Calculated properties

## Cu1 Si1 Zr1 (P63/mmc)
SevenNet-0 (machine-learned potential) results
isotropic shear modulus μ (Hill approximation): 44.17 GPa
Hill Young's modulus EH: 118.5 GPa
second-order elastic constant C11: 190.6 GPa
second-order elastic constant C12: 98.16 GPa
second-order elastic constant C13: 100.6 GPa
second-order elastic constant C33: 147.7 GPa

## MgMn2HfO6 (R3)
MACE-MPA-0 (machine-learned potential) results
isotropic shear modulus μ (Hill approximation): 57.33 GPa
Hill Young's modulus EH: 152.1 GPa
second-order elastic constant C11: 251.4 GPa
second-order elastic constant C12: 117.2 GPa
second-order elastic constant C13: 94.32 GPa
second-order elastic constant C33: 212.5 GPa

## Hg1 Mg1 Pd2 Sr1 (I-4m2)
PET-MAD-S 1.6 (machine-learned potential) results
isotropic shear modulus μ (Hill approximation): 19.17 GPa
Hill Young's modulus EH: 52.56 GPa
second-order elastic constant C11: 80.43 GPa
second-order elastic constant C12: 50.62 GPa
second-order elastic constant C13: 64.31 GPa
second-order elastic constant C33: 109.8 GPa

## CdGaSbTe (R3m)
PET-OMAD-S (machine-learned potential) results
isotropic shear modulus μ (Hill approximation): 20.84 GPa
Hill Young's modulus EH: 53.53 GPa
second-order elastic constant C11: 71.16 GPa
second-order elastic constant C12: 24.26 GPa
second-order elastic constant C13: 24.86 GPa
second-order elastic constant C33: 82.84 GPa

## Bi3 Cu1 Se7 Si1 (P63)
PET-MAD-S 1.6+D3(BJ) (machine-learned potential) results
isotropic shear modulus μ (Hill approximation): 18.15 GPa
Hill Young's modulus EH: 44.99 GPa
second-order elastic constant C11: 52.71 GPa
second-order elastic constant C12: 20.82 GPa
second-order elastic constant C13: 14.91 GPa
second-order elastic constant C33: 52.45 GPa

## Cu3 Mo1 Te4 (P-43m)
MACE-MPA-0 (machine-learned potential) results
isotropic shear modulus μ (Hill approximation): 17.83 GPa
Hill Young's modulus EH: 43.03 GPa
second-order elastic constant C11: 49.42 GPa
second-order elastic constant C12: 11.97 GPa
second-order elastic constant C44: 17.25 GPa
Poisson's ratio (Hill): 0.207

## Mo2 Re1 S8 V1 (Imm2)
PET-OMat-S+D3(BJ) (machine-learned potential) results
isotropic shear modulus μ (Hill approximation): 37.92 GPa
Hill Young's modulus EH: 92.81 GPa
Poisson's ratio (Hill): 0.224

## Cu1 Fe2 Pd9 (P4/mmm)
EAM (force field) results
isotropic shear modulus μ (Hill approximation): 55.73 GPa
Hill Young's modulus EH: 152.3 GPa
second-order elastic constant C11: 233.3 GPa
second-order elastic constant C12: 169.5 GPa
second-order elastic constant C13: 169.2 GPa
second-order elastic constant C33: 232.5 GPa

## Co2 Fe5 Sn1 (I4/mmm)
MACE-MPA-0 (machine-learned potential) results
remark: doubtful: it relaxed to a cell whose proportions differ from the given one's by over 8%
isotropic shear modulus μ (Hill approximation): 62.29 GPa
Hill Young's modulus EH: 163.8 GPa
second-order elastic constant C11: 218.3 GPa
second-order elastic constant C12: 89.80 GPa
second-order elastic constant C13: 135.3 GPa
second-order elastic constant C33: 169.4 GPa

## C1 Mo1 W2 (Cmcm)
PET-OMat-S (machine-learned potential) results
isotropic shear modulus μ (Hill approximation): 82.13 GPa
Hill Young's modulus EH: 225.7 GPa
Poisson's ratio (Hill): 0.374
isotropic aggregate VP: 5.198 km s⁻¹
transverse acoustic velocity vT in polycrystalline form: 2.333 km s⁻¹
Debye temperature from elastic constants: 332.5 K

## Pd7 V1 (I4/mmm)
SevenNet-l3i5 (machine-learned potential) results
isotropic shear modulus μ (Hill approximation): 52.02 GPa
Hill Young's modulus EH: 140.8 GPa
second-order elastic constant C11: 201.2 GPa
second-order elastic constant C12: 142.6 GPa
second-order elastic constant C13: 140.8 GPa
second-order elastic constant C33: 193.6 GPa

## half-Heusler zirconium nickel stannide
BLYP results
isotropic shear modulus μ (Hill approximation): 64.38 GPa
Hill Young's modulus EH: 162.2 GPa
second-order elastic constant C11: 209.4 GPa
second-order elastic constant C12: 63.96 GPa
second-order elastic constant C44: 59.35 GPa
lab value: shear modulus = 85 GPa (half-Heusler, isotropic polycrystal, printed as c44, RUS), Young's modulus = 214 GPa (half-Heusler, polycrystal, PECS sintered, RUS)

## Sc8 Se3 Si4 Te1 (R-3m)
GAM results
isotropic shear modulus μ (Hill approximation): 39.60 GPa
Hill Young's modulus EH: 99.62 GPa
second-order elastic constant C11: 111.6 GPa
second-order elastic constant C12: 39.71 GPa
second-order elastic constant C13: 49.32 GPa
second-order elastic constant C33: 118.6 GPa

## Fe2 Ni2 Pd3 Pt1 (Pmmm)
PET-OMat-S (machine-learned potential) results
isotropic shear modulus μ (Hill approximation): 73.69 GPa
Hill Young's modulus EH: 188.5 GPa
Poisson's ratio (Hill): 0.279
isotropic aggregate VP: 4.596 km s⁻¹
transverse acoustic velocity vT in polycrystalline form: 2.544 km s⁻¹
Debye temperature from elastic constants: 353.9 K

## Mo1 Nb1 (Pm-3m)
PET-OMat-S (machine-learned potential) results
isotropic shear modulus μ (Hill approximation): 55.77 GPa
Hill Young's modulus EH: 153.8 GPa
second-order elastic constant C11: 335.4 GPa
second-order elastic constant C12: 148.9 GPa
second-order elastic constant C44: 39.01 GPa
Poisson's ratio (Hill): 0.379

## Ag1 Eu1 F1 Te1 (P4/nmm)
r²SCAN results
isotropic shear modulus μ (Hill approximation): 23.61 GPa
Hill Young's modulus EH: 61.85 GPa
second-order elastic constant C11: 95.01 GPa
second-order elastic constant C12: 33.23 GPa
second-order elastic constant C13: 42.65 GPa
second-order elastic constant C33: 65.18 GPa

## Ag1 Ge2 P3 (Cc)
PET-MAD-S 1.6 (machine-learned potential) results
isotropic shear modulus μ (Hill approximation): 28.03 GPa
Hill Young's modulus EH: 74.33 GPa
Poisson's ratio (Hill): 0.326
isotropic aggregate VP: 4.888 km s⁻¹
transverse acoustic velocity vT in polycrystalline form: 2.485 km s⁻¹
Debye temperature from elastic constants: 300.1 K

## MnGaSbS (R3m)
PET-OMat-S (machine-learned potential) results
remark: not the ground state
isotropic shear modulus μ (Hill approximation): 20.66 GPa
Hill Young's modulus EH: 54.08 GPa
second-order elastic constant C11: 87.77 GPa
second-order elastic constant C12: 36.68 GPa
second-order elastic constant C13: 24.04 GPa
second-order elastic constant C33: 80.45 GPa

## LiIrSn2 (Cmcm)
PET-OMat-S (machine-learned potential) results
remark: doubtful: it relaxed to a cell whose proportions differ from the given one's by over 8%
isotropic shear modulus μ (Hill approximation): 19.60 GPa
Hill Young's modulus EH: 53.86 GPa
Poisson's ratio (Hill): 0.374
isotropic aggregate VP: 3.316 km s⁻¹
transverse acoustic velocity vT in polycrystalline form: 1.486 km s⁻¹
Debye temperature from elastic constants: 182.6 K

## Al1 Au1 Sc2 (P4/mmm)
PET-MAD-S 1.6 (machine-learned potential) results
isotropic shear modulus μ (Hill approximation): 37.50 GPa
Hill Young's modulus EH: 98.30 GPa
second-order elastic constant C11: 119.8 GPa
second-order elastic constant C12: 71.50 GPa
second-order elastic constant C13: 76.37 GPa
second-order elastic constant C33: 95.62 GPa

## As3 Ga5 In1 Sb3 (Pmm2)
GGA-PBEsol results
isotropic shear modulus μ (Hill approximation): 31.44 GPa
Hill Young's modulus EH: 79.42 GPa
Poisson's ratio (Hill): 0.263
empirically predicted hardness HV: 4.747 GPa
isotropic aggregate VP: 4.212 km s⁻¹
transverse acoustic velocity vT in polycrystalline form: 2.388 km s⁻¹

## Co1 Mn1 (P4/mmm), at the lattice parameters of IrMn
HSE results
remark: doubtful
isotropic shear modulus μ (Hill approximation): 51.74 GPa
Hill Young's modulus EH: 126.8 GPa
Poisson's ratio (Hill): 0.226
isotropic aggregate VP: 4.726 km s⁻¹
transverse acoustic velocity vT in polycrystalline form: 2.813 km s⁻¹
Debye temperature from elastic constants: 380.6 K

## Mg2 Pb1 Se3 (P21/m)
PET-OMat-S (machine-learned potential) results
isotropic shear modulus μ (Hill approximation): 29.41 GPa
Hill Young's modulus EH: 74.62 GPa
Poisson's ratio (Hill): 0.269
isotropic aggregate VP: 4.039 km s⁻¹
transverse acoustic velocity vT in polycrystalline form: 2.271 km s⁻¹
Debye temperature from elastic constants: 261.1 K

## Al1 C1 N1 Nb1 (P-6m2)
PET-MAD-S 1.6 (machine-learned potential) results
isotropic shear modulus μ (Hill approximation): 154.3 GPa
Hill Young's modulus EH: 381.7 GPa
second-order elastic constant C11: 475.5 GPa
second-order elastic constant C12: 152.4 GPa
second-order elastic constant C13: 90.70 GPa
second-order elastic constant C33: 556.4 GPa

## Ge1 Hf1 Ir1 Mn1 (F-43m), at the lattice parameters of TiMnIrGe
r²SCAN results
isotropic shear modulus μ (Hill approximation): 131.4 GPa
Hill Young's modulus EH: 348.3 GPa
second-order elastic constant C11: 506.1 GPa
second-order elastic constant C12: 244.9 GPa
second-order elastic constant C44: 132.0 GPa

## Co1 Mn7 (Fm-3m)
SevenNet-0 (machine-learned potential) results
remark: not the ground state
isotropic shear modulus μ (Hill approximation): 53.83 GPa
Hill Young's modulus EH: 151.1 GPa
second-order elastic constant C11: 289.7 GPa
second-order elastic constant C12: 247.2 GPa
second-order elastic constant C44: 98.35 GPa
Poisson's ratio (Hill): 0.404

## YCrNi4 (F-43m)
PET-OMat-S (machine-learned potential) results
isotropic shear modulus μ (Hill approximation): 56.80 GPa
Hill Young's modulus EH: 149.8 GPa
second-order elastic constant C11: 203.6 GPa
second-order elastic constant C12: 105.0 GPa
second-order elastic constant C44: 62.45 GPa
Poisson's ratio (Hill): 0.319

## Ag2 Mg1 Si1 Te4 (I-42m)
PET-OMAD-S (machine-learned potential) results
isotropic shear modulus μ (Hill approximation): 15.77 GPa
Hill Young's modulus EH: 42.22 GPa
second-order elastic constant C11: 60.06 GPa
second-order elastic constant C12: 42.69 GPa
second-order elastic constant C13: 33.46 GPa
second-order elastic constant C33: 55.96 GPa

## Mn1 Pd6 Zn1 (P4/mmm)
MACE-MPA-0 (machine-learned potential) results
isotropic shear modulus μ (Hill approximation): 48.82 GPa
Hill Young's modulus EH: 131.0 GPa
second-order elastic constant C11: 171.8 GPa
second-order elastic constant C12: 121.6 GPa
second-order elastic constant C13: 120.9 GPa
second-order elastic constant C33: 170.2 GPa

## Ba6 O8 Sn1 (Fm-3m), at the lattice parameters of Sr6SnO8
GGA-PBEsol results
isotropic shear modulus μ (Hill approximation): 44.24 GPa
Hill Young's modulus EH: 121.7 GPa
second-order elastic constant C11: 280.0 GPa
second-order elastic constant C12: 103.2 GPa
second-order elastic constant C44: 26.74 GPa

## Co1 Ni1 Ru1 (P3m1)
SevenNet-0 (machine-learned potential) results
isotropic shear modulus μ (Hill approximation): 53.11 GPa
Hill Young's modulus EH: 148.8 GPa
second-order elastic constant C11: 405.9 GPa
second-order elastic constant C12: 309.0 GPa
second-order elastic constant C13: 159.4 GPa
second-order elastic constant C33: 288.8 GPa

## cadmium monosulfide (P42/mnm)
PET-OMat-S (machine-learned potential) results
isotropic shear modulus μ (Hill approximation): 13.21 GPa
Hill Young's modulus EH: 36.36 GPa
second-order elastic constant C11: 57.25 GPa
second-order elastic constant C12: 41.00 GPa
second-order elastic constant C13: 42.03 GPa
second-order elastic constant C33: 87.36 GPa
lab value: CdS (P63mc): Young's modulus = 45 GPa; CdS (hexagonal, P63mc): shear modulus = 15 GPa (293 K, polycrystal average from single-crystal data)